Simulation summary

Compound & Space group & System & Functional & Remark & Result \\
\hline
unmodified platinum (111) & - & ordered monolayer of the phosphonic acid C10H6F17O3P (R-PO(OH)2 → RPO3* + H2, R = 1H,1H,2H,2H-perfluorodecyl) & optB88-vdW on rev-vdW-DF2 geometries & not checked against measurements; a small difference, which magnifies errors & reaction energy per added molecule (on going from 2.50 to 3.00 per nm², negative if favourable) -1.7 eV; reaction energy per added molecule (on going from 3.00 to 3.75 per nm², negative if favourable) -1.1 eV \\
monoclinic ZrO$_2$ & - & vanadium dopant on a zirconium site, spin magnetic moments of 1 and 0 μB in charge states +2 and +1, respectively & HISS & the same atoms are lower as another defect; such values missed their lab check & emission width at 0 K (electron capture at charge +2) 0.60 eV \\
SiHI$_2$–H bond-breaking step SiH$_2$I$_2$* → SiHI$_2$* + H* on Si-terminated t-MoSi$_2$(112) with 9.7 CO nm⁻² preadsorbed & - & cell cross-section 1.24 nm^2 & harmonic transition-state theory on r²SCAN+rVV10//rev-vdW-DF2 & the same calculation in rev-vdW-DF2 missed its lab check on clean surfaces' barriers; the surface itself rearranges; the layer rearranges into a lower form than its reference; an adsorbed state may be short-lived; the layer has a lower arrangement that the search missed; counts from the reactant's rearranged layer; the top may be too high, as its layer is in a higher form than the reactant's; may include a further rebuilding of the surface & log10 of the forward rate constant in s⁻¹ (200 °C) -28.0; log10 of the forward rate constant in s⁻¹ (300 °C) -20.8; log10 of the forward rate constant in s⁻¹ (400 °C) -15.7 \\
a bilayer of SnSSe (Se-Sn-S from the bottom) on PtSe2 in AbC BaC stacking & - & sites lettered from the bottom, anions in capitals, strained to a common lattice & optB86b-vdW & not checked against measurements & valence band maximum relative to the vacuum above -6.061 eV; conduction band minimum relative to the vacuum above -5.548 eV \\
rutile TiO$_2$ & - & manganese dopant on a titanium site, charge -2, spin 5/2, about D2h symmetry, nucleus: Mn with 6 O at 2.07 to 2.11 Å, part of the defect and with the most spin & HSE & transition-metal guests' couplings missed their lab check; the orbital term is left out, and may be large & isotropic ⁵⁵Mn hyperfine coupling a -155 MHz; axial ⁵⁵Mn hyperfine coupling b (A∥ = a + 2b) 0.86 MHz \\
wurtzite AlN & P63mc & Si on Al's site next to a vacancy of Al, net spin 3 μB at charge +1 and 2 μB at charge 0 & HSE & the spin is unsure & mass-weighted displacement ΔQ between the charge states (+1/0) 1.01 amu^½ Å; largest displacement of an atom between the charge states (+1/0) 0.09 Å \\
gaseous OsOF3 & - & name: trifluorooxoosmium & binary-encounter-Bethe (BEB) theory on G0W0 levels//ωB97X-D3(BJ) & not checked against measurements & total electron-impact ionization cross section at 100 eV 9.56 Å²; total electron-impact ionization cross section at 200 eV 8.64 Å²; total electron-impact ionization cross section at 500 eV 5.65 Å²; total electron-impact ionization cross section at 1000 eV 3.58 Å² \\
CH$_3$OH* → CH$_3$* + OH* on Ir(211) precovered with 12.8 F atoms/nm² & - & cell cross-section 1.09 nm^2 & r²SCAN+rVV10//rev-vdW-DF2 & not checked against measurements; the layer rearranges into a higher form than its reference, and a lower one may exist & reaction energy (each species adsorbed separately) 0.17 eV \\
wurtzite GaN & - & platinum dopant on a gallium site, charge +2, spin 1/2, about Cs symmetry, nucleus: N with 3 Ga at 1.97 to 2.02 Å and 1 Pt at 1.98 Å, 1.98 Å from the atom with the most spin, mean of 2 alike & DD-PBE0 on HSE06 geometries & - & isotropic ¹⁴N hyperfine coupling a 15.8 MHz; axial ¹⁴N hyperfine coupling b (A∥ = a + 2b) 10.4 MHz; quadrupole coupling eQVzz/h of ¹⁴N 2.33 MHz; net spin on the atom (in its Voronoi cell) 0.189 electrons \\
amorphous mixed oxide of indium, gallium and zinc in the atomic proportions 1:3:2 & - & O atom (of a hydroxyl; neighbours Zn at 1.96 Å (which has 5 O), Zn at 2.03 Å (4 O), In at 2.56 Å (4 O); H at 0.974 Å; 0.97 Å from the defect) at interstitial H (charge -1; as a hydroxyl; nearest metals Zn at 2.4 Å, Zn at 2.4 Å, Zn at 2.4 Å, Ga at 2.6 Å and In at 2.7 Å) & r²SCAN & not checked against measurements; a learned potential made the glass; metals trap two of the electrons, and in HSE06 such forms are almost never as stable as charge +1; includes a lasting rearrangement of the glass; without the cell's charged background, about 0.2 eV higher per unit of positive charge; with the core hole its sign may differ & initial-state O 1s binding-energy shift (relative to its element's mean in the defect-free film) 0.08 eV; initial-state O 1s binding-energy shift (relative to the same atom without the defect) 0.21 eV \\
Ge(001)-2x1:H & - & reaction SiH3CH3(g) + H* → SiH2CH3* + H2(g) (exchange with a surface group; the two bonds swap partners) at a surface Sn atom next to Ge, periodic surface cell, 2.56 nm² & RPBE//r²SCAN+rVV10 & not checked against measurements; a lower path may exist & activation barrier (from the adsorbed state) 2.08 eV; transition-state energy (relative to the separated reactants) 2.27 eV; reverse barrier (from the adsorbed products) 2.41 eV; overall barrier (largest rise from any state to a later one, desorption included) 2.27 eV \\
cluster of 3 platinum atoms on hydroxylated monoclinic HfO$_2$($\bar{1}$11) with 2.3 terminal OH per nm² and 2.3 bridging OH per nm² & - & - & r²SCAN+rVV10 & this method missed its lab check; reactions weren't searched for, so a lower one may exist & energy of a form that breaks surface bonds, relative to the lowest intact form 0.05 eV \\
α-cristobalite SiO2(101) with 4.9 single silanols per nm² & - & band of the Si-O stretch of O bonded to Hf and Si (mixed with the Hf-O stretch of O bonded to Hf and Si; one mode per cell) at the reacting site after the step Hf-O-H* + ZnEt2 → Hf-O-ZnEt* + C2H6 (earlier: HfCl4 binds at O-H and loses Cl as HCl, then H2O replaces the grafted group's Cl with OH, releasing HCl (three times)), 1.6 nm² cell & r²SCAN+rVV10 & such values missed their lab check in r2SCAN+rVV10; the product may have lower forms & harmonic wavenumber 1042 cm-1; harmonic wavenumber with D in place of H 1038 cm-1 \\
zinc-blende GaAs & #216 & complex formed by a boron dopant on a gallium site and a copper dopant on a gallium site, charge 0, atom: B with 4 As at 2.13 to 2.18 Å, part of the defect & HSE06 ΔSCF on r²SCAN geometries & such values missed their lab check, which had only other elements; the ground state's spin is unsure; one k-point can split like atoms by about 0.3 eV; less sure, as charge may have moved towards the hole & core-level B 1s binding-energy shift (relative to B on Ga's site at charge 0) -0.21 eV \\
interstitial H in a-InGaZnO$_4$ at a reduced density of 5.24 g/cm³ & - & independent structural model 1 with 168 atoms & HSE06 (relaxed in HSE06) + transition-state theory with r²SCAN prefactors & a learned potential made the glass; the activation energy is too high, to judge by measurements & log10 of the diffusivity's Arrhenius prefactor in cm²/s (charge +1, 100 to 400 °C) -1.5 \\
amorphous indium-zinc oxide (1:3 In:Zn) & - & O atom (bonded to 1 In and 3 Zn; 2.84 Å from the defect) at an O vacancy (charge +2; the missing O was bonded to 2 In and 2 Zn; nearest metals In at 2.4 Å, In at 2.5 Å, Zn at 2.5 Å, Zn at 2.9 Å and Zn at 2.9 Å) & HSE06 on r²SCAN geometries & such values missed their lab check; a learned potential made the glass; the sign means little, as η is near 1 & quadrupole coupling C_Q of ¹⁷O -3.28 MHz \\
Si-H bond oxidation by H$_2$O$_2$ in water (SiGe cluster model SiH(GeH$_3$)(OH)-H) & - & 3 extra explicit H2O, [etchant] = 1 M, multistep oxidation pathway & r²SCAN-D4/SMD//B3LYP-D4 & this method missed its lab check & Gibbs energy of the reactant complex relative to the separated reactants (25 °C) 17.6 kJ/mol; Gibbs energy of the intermediate relative to the separated reactants (adduct, 25 °C) 63.6 kJ/mol; Gibbs energy of the second transition state relative to the separated reactants (H-O forms, Si-H breaks, O-O breaks and H transfer, 25 °C) 70.0 kJ/mol; Gibbs energy of the product complex relative to the separated reactants (25 °C) -430.6 kJ/mol \\
the reaction chd* → cyclo[CH2CHCHCHCHCH]* + H* on Mo(110) precovered with 1.8 CH2CHCHCH2 per nm² & - & 1.12 nm² cell, chd: 1,3-cyclohexadiene & r²SCAN+rVV10//rev-vdW-DF2 & the same calculation in rev-vdW-DF2 missed its lab check on clean surfaces' barriers; the layer has a lower arrangement that the search missed; any barrier to entering the layer is left out & energy of the transition state relative to the gas-phase reactant -2.50 eV \\
NaCl-type MgO supercell (16 f.u.) with 2 Sc substituting for Mg and 2 N substituting for O & - & lowest arrangement found, stress-free, space group Fmmm, pseudocubic axes a ≤ b ≤ c, single domain at 0 K and fixed strain & GGA-PBEsol & not checked against measurements; r2SCAN+rVV10 misses the rise in permittivity seen in real (Be,Mg)O films & permittivity between fields of ±1 MV/cm (along c) 13.0; polarization induced by 1 MV/cm (along c) 1.07 μC/cm²; energy density stored at 1 MV/cm (along c) 0.53 J/cm³ \\
La$_2$Si$_2$O$_7$ with an amorphous structure & - & reaction Si-O + HF → Si-F + H-O of one molecule with one Si-O bond, at one 1.63 Å bond chosen for a low-energy saddle point, where the Si under attack has 4 O neighbours and the leaving O has 1 Si and 2 La, its other bonds lying at 94° and 133° to this one & PBE0-D3(BJ) on r²SCAN+rVV10 geometries & a learned potential made the glass & calculated gap of the cell at Γ (before the molecule comes) 6.96 eV \\
the reaction TaI2* → TaI* + I* on Al-terminated Al3Ta(110) precovered with 17.2 Al per nm² & - & 1.4 nm² cell & RPBE//rev-vdW-DF2 & the surface itself rearranges; an adsorbed state may be short-lived; the products may have a lower form, or attract; the top lies below the separated reactants or products & reverse activation barrier from the separately adsorbed products -0.18 eV \\
Mg3CdTe4 & P-43m & Ga on Cd's site, an ordered alloy & r²SCAN+rVV10 & this charge state isn't settled & Bader charge of the Ga atom (defect charge +1) 0.77 e; Bader charge of the Ga atom (defect charge -1) 0.24 e \\
A-La$_2$O$_3$ & - & germanium dopant on a lanthanum site, spin magnetic moments of 1 and 0 μB in charge states 0 and -1, respectively, metastable in charge state 0 & HSE & one charge is never the lowest (negative U); such energies were too low in their lab check & vertical emission energy if radiative (electron capture at charge 0) 1.52 eV; vertical photoionization energy (electron release from charge -1) 4.10 eV \\
wurtzite ZnO with Y on 12.5% of the cation sites and compensating vacancies on 6.25% of the cation sites & - & stress-free, one quasi-random Zn39Y6O48 cell, uniform polarization reversal through the layered hexagonal structure & GGA-PBEsol & includes an atom's hop to another site & spontaneous polarization (half the charge switched along c) 88.0 μC/cm² \\
Sc single atom on pristine InSe monolayer, free-standing & - & TS for passing through the sheet & r²SCAN+rVV10 & - & distance from the sheet's mid-plane 2.66 Å; Bader charge of Sc 1.44 e; Hirshfeld moment of Sc 0.50 μB; net spin moment 1 μB; shortest Sc-Se distance 2.54 Å; shortest Sc-In distance 2.71 Å \\
ordered Hf$_{0.5}$Zr$_{0.5}$O$_2$ & #7 & complex formed by a fluorine dopant on an oxygen site and an yttrium dopant on a hafnium site, polar orthorhombic phase, Hf and Zr in alternate (001) planes, charge 0, on the O site with 2 Hf at 2.04 to 2.13 Å and 1 Zr at 2.17 Å, atom: Y with 1 F at 2.20 Å and 6 O at 2.20 to 2.33 Å, part of the defect & r²SCAN ΔSCF & such values missed their lab check, which had only other elements & core-level Y 3d binding-energy shift (relative to Y on Hf's site at charge -1) 0.43 eV; initial-state part of the Y 3d shift (relative to Y on Hf's site at charge -1) 0.39 eV; final-state (screening) part of the Y 3d shift (relative to Y on Hf's site at charge -1) 0.04 eV \\
O vacancy near the interface of SiO$_2$ on strain-relaxed Si$_{0.5}$Ge$_{0.5}$(001) & - & distance to interface 1 = 0.0 Å, in a-SiO$_2$, Si coordination number 2 & HSE & one site in one model & net spin moment (charge state -1) 1 μB; shortest distance across the vacancy, Si-Si (charge state -1) 3.93 Å; largest Hirshfeld spin of one atom, on Si (charge state -1) 0.53 μB \\
Zn$_2$SiO$_4$ with an amorphous structure & - & reaction Si-O + HCl → Si-Cl + H-O of one molecule with one Si-O bond, at one 1.66 Å bond picked for a low transition state and for a low product, with the attacked Si bonded to 4 O, and the leaving O to 1 Si and 2 Zn at angles of 125° and 130° to the bond & r²SCAN+rVV10 & this method missed its lab check on reaction energies; a learned potential made the glass; other bonds change too; the search is unsure in glasses with a metal; the molecule splits at another bond first & free energy of reaction (each gas at 1 bar, 25 °C) 0.12 eV; free energy of reaction (each gas at 1 bar, 400 °C) 0.70 eV; free energy of reaction (each gas at 1 bar, 900 °C) 1.45 eV \\
CuCl$_2$ (001) surface & - & reaction Cu(tfac)* + Cl* + Htfac(g) → Cu(tfac)2* + HCl(g) (tfac = trifluoroacetylacetonate) at a top Cu atom (originally bonded to 4 Cl), 1.67 nm^2 surface supercell & HSE06-D3(BJ)//r²SCAN+rVV10 & not checked against measurements; a lower magnetic state may exist; a state is an ion pair, not a neutral adsorbed molecule; its electronic state is in doubt & reaction energy of the ligand's uptake 1.09 eV \\
NiCp2/purge/Si$_2$H$_6$/purge sequence for thermal NiSi$_2$ ALD on NiSi$_2$(111) with Si termination & - & doses: 10 Pa for 2 s then 100 Pa for 10 s, with 5 s purges & a mean-field microkinetic model on rev-vdW-DF2 (worse than guessing on published processes) & this model missed its lab check; growth from the precursor alone may be false; the model has no sink for the precursor's carbon, so any that stays limits growth; self-limited growth, with solid SiC favoured & net Ni growth per cycle (400 °C) 3.6 atoms/nm²; net Si growth per cycle (400 °C) 7.3 atoms/nm² \\
bare Cu(111) & - & C atom (bonded to 2 H and 2 C; one of 2 alike) of intact adsorbed trimethyl(pyrrolidino)silane, coverage 0.67 per nm² & RPBE ΔSCF on r²SCAN+rVV10 geometries & its lab check passed, but had no case like this & core-level C 1s binding energy (from the Fermi level, calibrated to one measured line) 284.76 eV \\
porous organosilica glass (SiCOH) with Me/Si = 2/3 (simulation cell: Si$_{27}$C$_{18}$O$_{45}$H$_{54}$) & - & reaction Si-O + CH3OH → Si-OCH3 + H-O of one molecule with one Si-O bond, for one representative 1.61 Å Si–O bond, attacked Si coordinated by 4 O, leaving O by 2 Si, Si–O–Si angle 143° & transition-state theory on r²SCAN+rVV10 & not checked against measurements; the glass is a bond-switching model; the highest of 2 saddles; rough, as the saddle's unstable mode wasn't resolved; no tunnelling or back reaction & log10 of the prefactor in s⁻¹ (including the zero-point term, 900 °C) 11.3 \\